Simulation summary

clean GaAs(001) with the c(4×4)β reconstruction, reaction HCl(g) → Cl* + H* (dissociative adsorption) at the two atoms of one dimer (bare As and bare As), at the center dimer of a dimer block, 1.28 nm² supercell; r2SCAN+rVV10; Cl-As distance at the transition state (a bond that the reaction forms) 3.00 Å; H-As distance at the transition state (a bond that the reaction forms) 1.56 Å; Cl-H distance at the transition state (a bond that the reaction breaks) 2.01 Å; lower bound on the transition state's imaginary frequency 553 cm-1